DFT results

- Hf2TiMoN2(010) surface in Amm2, orthorhombic, film thickness 7.5 Å: TM work function 3.85 eV
- ordered Sc0.6Ga0.4N, thin film exposing the (001) face, film thickness ~8 Å, {110}-oriented with respect to the parent cubic axes, P in place of the outermost N: HSE06 (remark: doubtful: this k-mesh is coarse for a metal) work function 4.42 eV
- TaWCN in P-6m2, (11-20) surface, 7.3 Å film: HSE06 work function 4.69 eV
- TaMo6(10-11) surface in R-3m, rhombohedral, film thickness 7.6 Å: PBEsol work function 4.12 eV
- SrMgZn2Ge2(11-20) surface in P-3m1, trigonal, film thickness 6.4 Å: HSE06 work function 4.08 eV
- ZrTiN2 in C2/m, (010) surface, 7.8 Å film: optB88-vdW work function 3.41 eV
- YTi2Ir2(100) surface in I4/mmm, tetragonal, film thickness 8.4 Å: HSE06 work function 3.58 eV
- Pt5Ni7(001) surface in C2/m, monoclinic, film thickness 11.0 Å: HISS (remark: doubtful: the cells may be in different spin or electronic states, so their differences needn't come from the stated change) work function 4.77 eV